Computed values

With r2SCAN with HSE06 band edges, we obtain for Rh on Si's site in Si2ON2 (Cmc21) (in the growth that favours it most, with chemical potentials relative to the elements of -0.3 eV for Rh and -1.69 eV for Si) (remark: not converged with the cell's size; an unsure finite-size correction; not checked against measurements) a formation energy with Fermi level at valence band top (charge -3) of 19.15 eV and a formation energy with Fermi level at valence band top (charge -4) of 25.14 eV.
With r2SCAN+rVV10, we obtain for a shorted capacitor of wurtzite Al0.67Sc0.33N (0001) between Mo(110) electrodes (8 cation planes thick, ordered alloy with zigzag chains of the rarer cation, bcc Mo strained to fit the film, abrupt single-domain model, at the interface that the polarization points away from) (remark: not checked against measurements) a distance from the film's outermost cations to the electrode's first plane of 2.55 Å, a buckling of the electrode's first plane of 0.28 Å, a Bader charge of the nearer half of the electrode of 3.40 e/nm², a mean Bader charge of the film's outermost N of -2.01 e and a greatest height of the film's N beyond its outermost cations of 0.86 Å.
Calculations on the gas-phase addition reaction of MoO2Cl2 with BH3 giving MoH(O)(BH2O)Cl2 with r2SCAN-D4//ωB97X-D3(BJ) (remark: not checked against measurements) yield a reaction enthalpy at 298 K of -79.7 kJ/mol.
With RPBE-D3//r2SCAN+rVV10, we obtain for Zr(NMe2)4 adsorbed on hydroxylated monoclinic ZrO2(-111), with 4.5 bridging OH per nm² (coverage 0.75 per nm², intact) (remark: not checked against measurements; a bond of the surface opens) an adsorption energy (negative if bound) of -2.48 eV.
Calculations on H2 adsorbed on TiN(111), with a full layer of O in the places of the next N, and H on one O in three, carrying the product of O-H* + RuO4 → O* and (RuO4·H)* (0.93 nm² supercell) with transition-state theory on r2SCAN+rVV10 (remark: not checked against measurements; a structure isn't fully relaxed; includes a rearrangement of the surface; the adsorbed molecule has a nearly broken bond; the reference surface relaxed to a lower form) yield a Arrhenius activation energy of molecular desorption (250 °C) of 0.99 eV, a log10 of the prefactor of molecular desorption in s⁻¹ (250 °C) of 15.7, a log10 of the rate constant of molecular desorption in s⁻¹ (150 °C) of 3.9, a log10 of the rate constant of molecular desorption in s⁻¹ (250 °C) of 6.2, a log10 of the rate constant of molecular desorption in s⁻¹ (350 °C) of 7.7 and a log10 of the rate constant of molecular desorption in s⁻¹ (450 °C) of 8.8.
With LAK ΔSCF on r2SCAN geometries, we obtain for a Ga atom (neighbours O at 1.77, 1.82, 1.85 and 1.88 Å; nearest metal In at 3.03 Å) in underdense amorphous InGaZnO4 of density 4.75 g/cm³ (defect-free quenched configuration #7) (remark: not checked against measurements; a learned potential made the glass) a core-level Ga 2p binding-energy shift (relative to its element's mean in the defect-free film) of -0.67 eV.
With r2SCAN on HSE06 geometries, we obtain for a Ge_Al center in alpha-alumina (R-3c, No. 167) (charge -2, spin 1/2, about C3 symmetry, nucleus: O with 4 Al at 1.87 to 1.99 Å, 2.86 Å from the atom with the most spin, mean of 3 alike) (remark: this charge is never the stable one) a quadrupole coupling eQVzz/h of ¹⁷O of 2.35 MHz and a net spin on the atom (in its Voronoi cell) of 0.053 electrons.
With r2SCAN+rVV10, we obtain for the ligand transfer F* + HCl → Cl* + HF, which hands Cl to a top Zr atom (originally bonded to 6 F) on β-phase ZrF4(-111) (1.80 nm² surface cell) (remark: not checked against measurements) an adsorption energy before reaction (negative if bound) of -0.41 eV, a reaction energy (from the separated reactants to the separated products) of 0.27 eV, a reaction energy (from the separated reactants to the adsorbed products, before desorption) of 0.02 eV and a desorption energy of the gaseous product of 0.26 eV.
Calculations on a Ga atom (bonded to 5 O at 1.85 to 2.01 Å; 1.9 Å from the defect's centre; 0.8 Å into the amorphous In3GaZn2O8 from the interface) at an O vacancy (charge +2; 0.1 Å into the amorphous In3GaZn2O8 from the interface) in a stack of amorphous Al2O3/amorphous In3GaZn2O8 heterostructure with HSE06 ΔSCF (remark: atoms' shifts narrowly missed their lab check; one small model of the interface; includes a wider rearrangement of the stack; atoms move off their sites) yield a core-level Ga 2p binding-energy shift (relative to the same atom without the defect) of 0.53 eV.
Calculations on Ta(NtBu)(NEtMe)3 adsorbed on α-cristobalite SiO2(101) with 4.9 single silanols per nm² (molecularly adsorbed at 0.61 per nm²) with HSE06-D3//r2SCAN+rVV10 (remark: the same calculation in r2SCAN+rVV10 missed its lab check) yield an adsorption energy (negative if bound) of -1.23 eV.
Calculations on the reaction C2H2* → 2 CH* on Ir(111) with harmonic transition-state theory on r2SCAN+rVV10//rev-vdW-DF2 (remark: the same calculation in rev-vdW-DF2 missed its lab check on barriers) yield a log10 of the forward rate constant in s⁻¹ (200 °C) of 6.9, a log10 of the forward rate constant in s⁻¹ (300 °C) of 7.9, a log10 of the forward rate constant in s⁻¹ (400 °C) of 8.7, a log10 of the backward rate constant in s⁻¹ (300 °C, per site at unit coverages) of 1.3 and a log10 of the reaction probability per collision from the gas (300 °C) of 0.0.
With ωB97M-V//ωB97X-D3(BJ), we obtain for the gas-phase dissociative ionization e⁻ + NiCpF → NiF + Cp⁺ + 2 e⁻ (remark: not checked against measurements) a thermochemical threshold energy at 0 K of 11.88 eV.